Ba2Nb3WO12 (space group R-3m) by HSE06 → sizes of the largest moments within atomic spheres (W) 0.44 μB
KNaWCl6 (space group P-31c) by HSE06 → sizes of the largest moments within atomic spheres (W) 1.24 μB
Li4RhGeO6 (space group C2) by HSE06 → sizes of the largest moments within atomic spheres (Rh) 0.57 μB, sizes of the largest moments within atomic spheres (O) 0.11 μB
Na2MnCr2O6 (space group C2/m) by HSE06 → sizes of the largest moments within atomic spheres (Mn) 2.69 μB, sizes of the largest moments within atomic spheres (Cr) 2.43 μB
Sr6Ni5O15 (space group R32) by HSE06 → sizes of the largest moments within atomic spheres (Ni) 1.70 μB
Ni6AlAs (space group P4/mmm) by HSE06 → sizes of the largest moments within atomic spheres (Ni) 0.76 μB
Ta2MoO6 (space group P42/mnm) by HSE06 → sizes of the largest moments within atomic spheres (Mo) 1.26 μB
Ag3UBr2Cl6 (space group C2/m) by HSE06 → sizes of the largest moments within atomic spheres (U) 1.08 μB
CaV(PO4)2 (space group C2/m) by HSE06 → sizes of the largest moments within atomic spheres (V) 0.79 μB
Sn2VF8 (space group C2/m) by HSE06 → sizes of the largest moments within atomic spheres (V) 0.77 μB
CuZn2F6 (space group P21/c) by HSE06 → sizes of the largest moments within atomic spheres (Cu) 0.83 μB
Sr6Mn3FeO14 (space group Amm2) by HSE06 → sizes of the largest moments within atomic spheres (Fe) 3.46 μB, sizes of the largest moments within atomic spheres (Mn) 2.79 μB
Mn12O7F17 (space group P1) by HSE06 → sizes of the largest moments within atomic spheres (Mn) 4.16 μB
BaCoO2Br (space group Cmcm) by HSE06 → sizes of the largest moments within atomic spheres (Co) 1.73 μB
Cs4Fe3F10 (space group Cmce) by HSE06 → sizes of the largest moments within atomic spheres (Fe) 3.47 μB
AgMnBr3 (space group C2/m) by HSE06 → sizes of the largest moments within atomic spheres (Mn) 4.56 μB
K2Mn(SO4)F3 (space group Pbcn) by HSE06 → sizes of the largest moments within atomic spheres (Mn) 3.25 μB
CuNiPdSe4 (space group Imma) by HSE06 → sizes of the largest moments within atomic spheres (Ni) 1.22 μB
Li2HgZnF8 (space group C2/m) by HSE06 → sizes of the largest moments within atomic spheres (Hg) 0.34 μB, sizes of the largest moments within atomic spheres (Zn) 0.26 μB, sizes of the largest moments within atomic spheres (F) 0.17 μB
Rb5Ce2F12 (space group C2/m) by HSE06 → sizes of the largest moments within atomic spheres (Ce) 0.48 μB
C12H16Cl4CuN2 (space group C2/c) by HSE06 → sizes of the largest moments within atomic spheres (Cu) 0.67 μB
Na3MnH7 (space group Fmm2) by HSE06 → sizes of the largest moments within atomic spheres (Mn) 0.87 μB
ilmenite-type MnSnO3 (space group R-3) by HSE06 → sizes of the largest moments within atomic spheres (Mn) 4.22 μB
CuRe2O8 (space group P-1) by HSE06 → sizes of the largest moments within atomic spheres (Cu) 0.79 μB